Simulation summary

1. tetragonal Al$_{2}$AsP in No. 115: DFT-PBE ΔE$_{mix}$ vs. F-43m AlP and F-43m AlAs 7.937 meV per atom